DFT results

Crystal & Symmetry & Functional & Result \\
\hline
tetragonal Mo$_{3}$Si$_{4}$ & I4/mmm, tetragonal & GGA-PBEsol & ρ 7.00 g/cm^3; formation energy with respect to competing phases 26 meV atom⁻¹; DOS at the Fermi level 0.24 per eV per atom \\
tetragonal Cu$_{2}$BeGeSe$_{4}$ & I-4, tetragonal & r²SCAN & ρ 5.38 g/cm^3; formation energy with respect to competing phases 8 meV atom⁻¹; E$_{coh}$ per atom 3.66 eV/atom \\
orthorhombic Cs$_{2}$Te$_{2}$ & Pbam, orthorhombic & r2SCAN+rVV10 & ρ 4.94 g/cm^3; formation energy with respect to competing phases -43 meV atom⁻¹; E$_{coh}$ per atom 2.74 eV/atom \\
rhombohedral Ca$_{3}$TeO$_{6}$ & R-3, rhombohedral & r2SCAN+rVV10 & ρ 4.11 g/cm^3; formation energy with respect to competing phases 8 meV atom⁻¹; E$_{coh}$ per atom 5.30 eV/atom \\